Q: What does rev-vdW-DF2//r²SCAN+rVV10 give for the reaction pyridine → C5H4N* + H* (by C-H scission) on bare Cu(111) (0.88 nm² cell) (remark: r2SCAN+rVV10 missed its lab check on barriers)?
A: The activation barrier relative to the adsorbed state is 1.16 eV and the ΔETS (vs. separated reactants) is 0.39 eV.

Task: estimate the binary-encounter-Bethe (BEB) theory on Hartree-Fock orbitals with an ωB97M-V threshold result for gaseous SiMe(OEt)2 (name: diethoxo(methyl)silicon) (remark: not checked against measurements).
Answer: total electron impact ionisation cross-section at 50 eV 17.7 Å², total electron impact ionisation cross-section at 70 eV 19.1 Å², total electron impact ionisation cross-section at 100 eV 18.8 Å², total electron impact ionisation cross-section at 200 eV 15.2 Å², total electron impact ionisation cross-section at 500 eV 9.00 Å² and total electron impact ionisation cross-section at 1000 eV 5.48 Å²

Q: What does r²SCAN+rVV10 on rev-vdW-DF2 geometries give for single Ti atom on freestanding 1H-TaS2 monolayer with an S divacancy formed by removing the top and bottom S atoms of one column (remark: not checked against measurements; noisy, as this method makes the sheet falsely magnetic)?
A: The trans-sheet penetration energy barrier measured from the as-landed position is 3.03 eV.

Task: estimate the RPBE result for W (space group Im-3m, No. 229) (tensile loading in the [111] direction, uniaxial stress state) (remark: the same calculation in r2SCAN missed its lab check).
Answer: ideal tensile strength (ITS, first local maximum in true stress) 38.2 GPa

Q: What does HSE06 on r²SCAN geometries give for an In atom (bonded to 5 O; to 6 O without the defect; 2.35 Å from the defect) at an O vacancy holding one H (charge +1; as H on metal; the missing O was bonded to 3 In; nearest metals In at 2.1 Å, In at 2.2 Å, In at 2.3 Å, In at 3.5 Å and In at 3.8 Å) in amorphous phase of In-Ga-Zn-O with 10:1:1 cation stoichiometry (remark: such values missed their lab check, which had only other elements; a learned potential made the glass; the sign means little, as η is near 1)?
A: The ¹¹⁵In C_Q is 191 MHz.

Q: What does a collision-limit estimate on ωB97M-V//PBE0-D3(BJ) give for the gas-phase reaction Zr(tBu)4 → Zr(tBu)3 + tBu (remark: not checked against measurements)?
A: The upper limit of log10 k∞ (k∞ in s⁻¹) at 200 °C is -7.0, the upper limit of log10 k∞ (k∞ in s⁻¹) at 300 °C is -2.0 and the upper limit of log10 k∞ (k∞ in s⁻¹) at 400 °C is 1.5.

Task: estimate the r²SCAN on HSE06 geometries result for a copper-for-silicon substitution in sinoite (Si2N2O) (charge +1, spin 2, about C1 symmetry, nucleus: Si with 1 O at 1.61 Å and 3 N at 1.71 to 1.74 Å, 3.15 Å from the atom with the most spin, mean of 2 alike) (remark: the isotropic part lacks core polarization).
Answer: ²⁹Si isotropic hf coupling (Axx + Ayy + Azz)/3 7.60 MHz and ²⁹Si anisotropic HFCC A_aniso (A∥ = A_iso + 2A_aniso) -0.25 MHz

Task: estimate the rev-vdW-DF2 result for Mo(cyclo-CCHCHCHCH)* → Mo* + cyclo-CCHCHCHCH* on Mo(321) (remark: this method puts whole depositions too far uphill).
Answer: ΔrE for separately adsorbed species 0.09 eV

Q: What does DFT (PBEsol) give for V_Si-mediated N_Si diffusion in 3C-SiC (path: the lowest for long-range travel, charge -1) (remark: not checked against measurements)?
A: The migration energy is 5.55 eV.

Task: estimate the rev-vdW-DF2 result for the TaN(10-11) surface reaction TaI2* → TaI* + I* (ε phase, N-terminated slab) (remark: this method missed its lab check).
Answer: transition-state energy relative to the adsorbed reactant 0.12 eV

Task: estimate the DFT-LDA result for perovskite-type CaTiO3 incorporating 2 H in the interstices and 1 vacancy on the Ca sublattice per 8 formula units (most favorable arrangement found, cell and ions relaxed, space group P1, referred to pseudo-cubic axes a ≤ b ≤ c) (remark: the same calculation in r2SCAN+rVV10 missed its lab check; the cell is polar, so this may be a frozen ferroelectric's response).
Answer: soft-mode frequency along the a axis 129 cm^-1, frequency of the b-polarised soft phonon 103 cm^-1, soft-mode wavenumber along c 224 cm^-1, a-axis soft-mode contribution normalized to the a-axis ionic dielectric constant 0.18, soft-mode fraction of the ionic dielectric constant along b 0.35 and proportion of the ionic dielectric response along c arising from the soft phonon 0.12

Q: What does r²SCAN-D4/SMD//B3LYP-D4 give for the aqueous Si(NH2)3-NHSi(CH3)3 + HF reaction (Si–N cleavage, SiCN cluster model) (3 additional explicit H₂O, etchant at 1 mol L⁻¹, associative reaction path) (remark: this method missed its lab check; in ωB97M-V/SMD it lies below a neighboring minimum, so is no barrier from that side)?
A: The G(TS2) − G(separated reactants) for H transfer at 25 °C is -27.2 kJ/mol.

Task: estimate the rev-vdW-DF2 result for the reaction NH3* → NH2* + H* on Al-terminated γ-TiAl(110) (remark: not checked against measurements).
Answer: ΔrE for separately adsorbed species -0.70 eV

Q: What does HSE06 (relaxed in HSE06) give for F at an interstitial site in amorphous InGaZnO4 formed by cooling at 3 K/ps (site occupied as fluoride at defect charge -1, F shared by two In cations 2.12 and 2.22 Å away, electron chemical potential at the CBM, ½F2 reference state) (remark: a learned potential made the glass; not checked against measurements; one site in one model)?
A: The formation energy in charge state -1 is -3.08 eV.

Q: What does r²SCAN+rVV10//rev-vdW-DF2 give for the formation of SiH3* and HF* from SiH4* and F* on Si-terminated MoSi2(10-11) (hexagonal phase) (remark: not checked against measurements)?
A: The ΔrE for separately adsorbed species is 0.39 eV.

Task: estimate the r²SCAN+rVV10 result for orthorhombic Pca2_1 ZrO2:Ca (3.12% of cation sites) with compensating vacancies on 1.56% and additional uncompensated vacancies on 3.12% of the O sites (zero stress, single Zr31CaO61 SQS, single domain, axis 1 ∥ long axis, axis 3 ∥ P (fluorite reference)) (remark: not checked against measurements).
Answer: e33 piezoelectric coefficient -1.86 C/m², e31 piezoelectric coefficient -1.08 C/m², e32 piezoelectric coefficient -1.74 C/m², e15 piezoelectric coefficient -0.12 C/m² and e24 piezoelectric coefficient 0.69 C/m²

Q: What does PBE0-D3(BJ)//ωB97X-D3(BJ) give for gaseous PtOBr⁻ (triplet, anion of: bromooxoplatinum) (remark: the singlet is spin-contaminated, so the true gap is probably about twice this)?
A: The singlet–triplet electronic energy gap (ES − ET) is 0.31 eV.

Task: estimate the r²SCAN+rVV10 result for the reaction N-H* + Mo(NtBu)2(NMe2)2 → N-Mo(NtBu)(NHtBu)(NMe2)2* (Mo(NtBu)2(NMe2)2 = bis(tert-butylimido)bis(dimethylamido)molybdenum) on amorphous Si3N4 with 4.3 NH2 and 4.3 NH per nm² (2.33 nm² cell) (remark: not checked against measurements; its edge-sharing tetrahedra may be unusually reactive; one patch of a glass that a learned potential made; the slab has a lower form).
Answer: ΔEr for forming the adsorbed products from the non-interacting reactants -0.72 eV

Task: estimate the HSE06-D3(BJ)//r²SCAN+rVV10 result for the reaction Hf* + 4 F* + Al(CH3)3(g) → Hf vacancy + HfF3(CH3)(g) + AlF(CH3)2(g) at a top Hf atom (originally bonded to already come out onto the surface, 6.3 Å from its site, and has 6 F) on fluorinated (-111)-oriented slab of monoclinic HfO2 with 18.3 × 10¹⁴ fluorine atoms per cm² (with surface reconstruction, 1.31 nm² surface cell) (remark: r2SCAN+rVV10 missed its lab check on which materials etch; the surface has many rebuilt forms, and lower ones may exist; the surface is metastable, as it has a lower form).
Answer: overall ΔE per removed atom 2.75 eV

Q: What does transition-state theory on optB88-vdW//r²SCAN+rVV10 give for the reaction Si-H* + MoOF4 → Si-F* + MoHOF3 on silicon (100) surface, 2×1 dimer reconstruction, with one hydrogen atom on each dimer atom (at a gas pressure of 10 Pa, in a 1.18 nm² simulation cell) (remark: r2SCAN+rVV10 missed its lab check on sticking probabilities; an electron probably moves on adsorption)?
A: The Arrhenius Ea of the reaction from the adsorbed state at 250 °C is 0.81 eV and the log10[k(250 °C)/s⁻¹] for the adsorbed precursor state reacting is 4.8.

Task: estimate the B2GP-PLYP-D3(BJ)//ωB97X-D3(BJ) result for the gas-phase dissociative ionization e⁻ + GaMe(SMe) → Ga(SMe)⁺ + CH3 + 2 e⁻ (remark: not checked against measurements).
Answer: 0 K thermochemical threshold energy 9.39 eV

Q: What does r²SCAN+rVV10 give for the etch step Cl2(g) → 2 Cl (each on 3 Ag) (Cl2 breaking its Cl-Cl bond) on pristine Ag(111) surface (simulation cell with a 1.15 nm² cross-section parallel to the surface)?
A: The zero-point contribution to the reaction energy, referenced to the separated reactants and taken to the product is 0.01 eV.

Q: What does r2SCAN meta-GGA give for wurtzite Al0.75Sc0.25N alloyed with La at 16.7% of the cation sites ((0001) film, equibiaxial strain +1%, one SQS realization, cell contents Al28Sc12La8N48) (remark: the same calculation in HSE06 missed its lab check)?
A: The computed Eg (counting any defect levels) is 2.5 eV.

Task: estimate the HSE06 ΔSCF on r²SCAN+rVV10 geometries result for an F atom (bonded to Si; accepting an H bond from O) of intact adsorbed SiF2 on am-SiO2 with a surface OH concentration of 4.1 per nm² (adsorbate coverage of 0.69 per nm²) (remark: not checked against measurements; one small patch, and a learned potential made the glass; the surface is metastable, as it has a lower form; at best metastable, as a reacted form is lower).
Answer: F 1s core-electron binding energy shift (ΔCEBE) relative to F bound to Si in an isolated SiF2 molecule -1.79 eV